Simulation summary

r²SCAN+U run on post-perovskite iron sesquioxide (space group Cmcm) finished: effective mass of electrons = 2.00 m_0
r²SCAN+rVV10 run on monoclinic Tl3Ac2BiS6 (space group C2/m) finished: effective mass of electrons = 0.29 m_0